Lu₂O₃ (110) deposited on GdGaO₃ (100)
functional: r2SCAN+rVV10
work of separation: 1.99 J m-2
shortest interfacial contact distance: 2.13 Å
potential step due to the interface dipole: -0.802 eV

Zr₃O (101̄1) deposited on Ba₂OTe (001)
functional: r2SCAN+rVV10
remark: this method failed a lab check: work of separation
work of separation: 1.09 J m-2

SrHfO₃ (010) deposited on V₂Se₉ (110)
functional: r2SCAN+rVV10
work of separation: 0.746 J m-2
shortest interfacial contact distance: 1.77 Å
potential step due to the interface dipole: -0.831 eV

CsBr (110) deposited on InP (110)
functional: r2SCAN+rVV10
work of separation: 0.383 J m-2
shortest interfacial contact distance: 3.25 Å
potential step due to the interface dipole: -1.67 eV

TlBr (110) deposited on 4H SiC (112̄0)
functional: r2SCAN+rVV10
work of separation: 0.664 J m-2
shortest interfacial contact distance: 2.36 Å
potential step due to the interface dipole: -0.723 eV

F-43m HoAuSn(110) on I-42d CuInSe2(110)
functional: r2SCAN+rVV10
work of separation: 1.48 J m-2
shortest interfacial contact distance: 2.58 Å
potential step due to the interface dipole: -0.665 eV

TaAs₂ (201̄) deposited on TiB (001)
functional: r2SCAN+rVV10
work of separation: 3.15 J m-2
shortest interfacial contact distance: 2.09 Å
contact potential difference Φ(TaAs₂) − Φ(TiB): 1.36 eV

SiO₂ (110) (rutile type) with a Tl (0001) overlayer
functional: r2SCAN+rVV10
remark: this method failed a lab check: a work of adhesion's change between two substrates
work of separation: 0.540 J m-2
adhesion work (no more than twice the surface energy of the metal): 0.538 J m-2
wetting angle θ: 81.6 °

PbSe (100) deposited on cubic CdS (110)
functional: r2SCAN+rVV10
work of separation: 0.394 J m-2
shortest interfacial contact distance: 2.86 Å
potential step due to the interface dipole: -0.769 eV

InGaN₂ (010) [wurtzite (10-10)] deposited on InPO₄ (011), lattice match 2
functional: r2SCAN+rVV10
work of separation: 1.39 J m-2
shortest interfacial contact distance: 1.94 Å
potential step due to the interface dipole: -1.16 eV

Pt (111) deposited on YGa₂ (112̄0), lattice match 2
functional: r2SCAN+rVV10
work of separation: 4.26 J m-2
shortest interfacial contact distance: 2.48 Å
contact potential difference Φ(Pt) − Φ(YGa₂): 1.55 eV

P-31m BaSb2O6(10-11) on Cmcm Ta3N5(001)
functional: r2SCAN+rVV10
work of separation: 2.19 J m-2
shortest interfacial contact distance: 2.00 Å
potential step due to the interface dipole: 0.639 eV